MACE-MPA-0 (machine-learned potential) run on TiHf2NbC4 (titanium hafnium niobium carbide) (space group P2/m), neutral C-site vacancy (V_C) (next to 3 Hf, 2 Nb and 1 Ti), 32-site supercell, all Δμ = 0 relative to the elemental phases finished: formation energy = 0.98 eV
PBEsol run on MgZn5S5Se (space group R3m), neutral S-site vacancy (V_S) (site 4 of 5), 36-site supercell, all Δμ = 0 relative to the elemental phases (remark: doubtful: it relaxed to a cell whose proportions differ from the given one's by over 8%) finished: formation energy = 3.66 eV
r2SCAN run on Ti-Cu-Pt-Al compound Ti4Cu3PtAl8 (space group I4/mmm) finished: ΔEf = -0.48 eV atom⁻¹
HSEsol run on Cu3Au-type MnPt3, substitutional Li impurity at the Pt site (Li_Pt), on 1 of 24 sublattice sites (remark: doubtful: the cells may be in different spin or electronic states, so their differences needn't come from the stated change) finished: M_tot per cell = 37.64 Bohr magnetons
HSE06 run on SrYCr2O8 (strontium yttrium chromium oxide) (space group I-4m2), neutral Cr-site vacancy (V_Cr) (site 1 of 2), 36-site supercell, all Δμ = 0 relative to the elemental phases (remark: doubtful: it includes the strain energy of another functional's geometry) finished: formation energy = 12.13 eV
HSE06 run on LaInOSe2 (space group P4/nmm) finished: ΔEf = -1.98 eV atom⁻¹
ωB97X run on SrZrO3 (space group Pnma), S substituting for O (site 2 of 2), 1 in 24 finished: theoretical max. energy gap near EF = 9.645 eV, theoretical E_gap (HOMO-LUMO) = 9.645 eV
PBEsol run on CoCu2Al4 (space group R-3m), neutral Co vacancy, 28-atom cell, from the pure elements finished: formation energy = 1.55 eV
r2SCAN run on SnGe3 (tin germanide) (space group Pmm2), (110) face, slab thickness 10.6 Å, H-passivated finished: ionisation energy = 4.65 eV
optB86b-vdW run on Pd5Te (space group C2/m), (110) surface, 9.2 Å film finished: density of electronic states g(E) within roughly 0.2 eV on either side of the Fermi level = 0.697 states/eV per atom
HSE06 run on MnSb4Se7 (space group C2/m), neutral O in an interstitial position (O_i), 36-site supercell, all Δμ = 0 relative to the elemental phases (remark: not the ground state; doubtful: it includes the strain energy of another functional's geometry) finished: formation energy = 0.02 eV
AM05 run on α-PbO2 (space group Pbcn), Al substituting for Pb, 1 in 8 finished: M_tot per cell = 1.071 Bohr magnetons, maximum atom-resolved spin moment = 0.399 Bohr magnetons